Simulation summary

trigonal InSiCN (space group No. 156); PET-OMat-S (machine-learned potential); enthalpy of formation -0.06 eV atom⁻¹
orthorhombic Nb2MnVPt4 (space group No. 65); DFT-PBEsol; enthalpy of formation -0.57 eV atom⁻¹
YAg2Al3 (space group P6/mmm); DFT-PBEsol; enthalpy of formation -0.37 eV atom⁻¹
tetragonal SbB3N4 (space group No. 115); DFT-PBEsol; enthalpy of formation -0.47 eV atom⁻¹
tetragonal MgTi2Au3 (space group No. 123); SevenNet-l3i5 (machine-learned potential) (remark: doubtful: it relaxed to a cell whose proportions differ from the given one's by over 8%); enthalpy of formation -0.47 eV atom⁻¹
orthorhombic ZrTiMoN3 (space group No. 44); DFT-HSE06; enthalpy of formation -1.26 eV atom⁻¹
tetragonal Y2ScGaN (space group No. 123); DFT-PBEsol; enthalpy of formation -1.12 eV atom⁻¹
rhombohedral SrCu2Ge (space group No. 166); SCAN; enthalpy of formation -0.33 eV atom⁻¹
cubic TiOs2Pb (space group No. 225); PET-MAD-S 1.6 (machine-learned potential); enthalpy of formation 0.13 eV atom⁻¹
rhombohedral B5Al2P4As3 (space group No. 160); DFT-r2SCAN; enthalpy of formation -0.19 eV atom⁻¹
AgHg2GaTe4 (space group I-42m); DFT-HSE06; enthalpy of formation -0.34 eV atom⁻¹
Pt2Ni2GeSi (space group P4mm); rev-vdW-DF2; enthalpy of formation -0.51 eV atom⁻¹